Computed values

formula & space group & case & method & result \\
\hline
BiSbSeTe2 & Cm & -1% biaxial strain in the (001) plane & PET-MAD-S 1.6+D3(BJ) (machine-learned potential) & strain energy per atom 0.903 meV per atom; direction-averaged in-plane stress σ$_{ip}$ (positive for tension) -0.459 GPa \\
Cd$_3$F$_2$Br$_2$Cl$_2$ & Fmmm, orthorhombic & uniaxially strained by +1% along [001], zero transverse strain & CHGNet 0.3.0 (machine-learned potential) & strain energy per atom 0.476 meV per atom; uniaxial stress (tension positive) 0.557 GPa \\
baddeleyite (ZrO$_2$) & - & -4.5% (001) biaxial strain, out-of-plane dimension fixed & PET-MAD-S 1.6+D3(BJ) (machine-learned potential) & strain energy per atom 79.10 meV per atom; direction-averaged in-plane stress σ$_{ip}$ (positive for tension) -25.96 GPa \\
LiBiV2O7 & C2 & +1.6% uniaxial strain along [001] & MACE-MPA-0 (machine-learned potential) & strain energy per atom 0.767 meV per atom; uniaxial stress (tension positive) 1.033 GPa \\
Hg$_2$SSe & P3m1, trigonal & (0001) biaxial strain, ε = -1.5% & Stillinger-Weber (force field) & strain energy per atom 3.764 meV per atom; direction-averaged in-plane stress σ$_{ip}$ (positive for tension) -1.529 GPa \\
WMoS$_4$ & - & isolated sheet, biaxial in-plane strain ε = +2% & PET-OMAD-S (machine-learned potential) & strain energy per atom 12.07 meV per atom; mean in-plane 2D stress (positive = tensile) 3.254 N/m \\
Cu2CdSnO4 & C2/m & +2% biaxial strain in the (001) plane & PBEsol+U & strain energy per atom 6.960 meV per atom; direction-averaged in-plane stress σ$_{ip}$ (positive for tension) 4.184 GPa \\
MoW$_3$S$_6$Se$_2$ & Cm, monoclinic & -0.8% uniaxial strain parallel to [001] & PET-OMAD-S+D3(BJ) (machine-learned potential) & strain energy per atom 0.802 meV per atom; uniaxial stress (tension positive) -1.855 GPa \\
PtNi$_3$ & C2/m, monoclinic & +1% uniaxial strain parallel to [001] & MEAM (force field) & strain energy per atom 0.900 meV per atom; uniaxial stress (tension positive) 2.396 GPa \\
IrCo & R-3m & +3.6% uniaxial strain along [11-20] & PET-OMat-S (machine-learned potential) & strain energy per atom 17.91 meV per atom; uniaxial stress (tension positive) 11.82 GPa \\
WS$_2$ & - & isolated sheet, biaxial in-plane strain ε = +2% & CHGNet 0.3.0+D3(BJ) (machine-learned potential) & strain energy per atom 11.86 meV per atom; mean in-plane 2D stress (positive = tensile) 3.006 N/m \\
HfZrWC & P$\bar{6}$m2, hexagonal & -3% uniaxial strain parallel to [0001] & PET-OMat-S (machine-learned potential) & strain energy per atom 11.12 meV per atom; uniaxial stress (tension positive) -7.330 GPa \\
YSi$_2$NbO$_8$ & I$\bar{4}$, tetragonal & (001) biaxial strain, ε = -1.2% & PBE & strain energy per atom 4.146 meV per atom; direction-averaged in-plane stress σ$_{ip}$ (positive for tension) -5.316 GPa \\
TaIrCo$_2$ & P4/mmm, tetragonal & sheared by +3.38% between the [110] and [001] axes & PET-OMat-S (machine-learned potential) & strain energy per atom 8.835 meV per atom; τ 6.340 GPa \\
PrTiO$_3$ & R$\bar{3}$c, rhombohedral & +2% (0001) biaxial strain, out-of-plane dimension fixed & PET-OMat-S (machine-learned potential) & strain energy per atom 12.73 meV per atom; direction-averaged in-plane stress σ$_{ip}$ (positive for tension) 7.954 GPa \\
Ag$_3$Al$_5$ & P4/mmm, tetragonal & (001) biaxial strain, ε = +1% & EAM (force field) & strain energy per atom 0.978 meV per atom; direction-averaged in-plane stress σ$_{ip}$ (positive for tension) 0.914 GPa \\